DFT results

one Br atom on isolated single-layer h-BN with a tetravacancy of one N and its three neighbours, functionalized with 6 H atoms, one on each rim atom, where it lands by r2SCAN+rVV10 → separation from the middle plane of the host sheet 2.58 Å, Bader charge on Br -0.30 e, local magnetic moment of Br (PAW sphere) 0.45 μ_B, shortest guest–sheet Br–H distance 2.48 Å, shortest guest–sheet Br–N distance 2.79 Å, maximum displacement d_max of any atom in the sheet 0.42 Å
one Na atom on free-standing pristine graphene, at 2% biaxial tension, where it lands by r2SCAN+rVV10 (remark: this method missed its lab check) → magnitude of z relative to the sheet midplane 2.19 Å
one F atom on suspended 1H-WSe2 monolayer with a closest-spaced top–bottom pair of Se vacancies, where it lands by r2SCAN+rVV10 → separation from the middle plane of the host sheet 1.37 Å, Bader charge on F -0.71 e, local magnetic moment of F (PAW sphere) 0.00 μ_B, shortest guest–sheet F–W distance 2.19 Å, maximum displacement d_max of any atom in the sheet 0.17 Å, total spin magnetic moment 1 μ_B